According to r²SCAN, TaSb₂ (space group C2/m) has a magnetic moment of 0.00 μB/atom.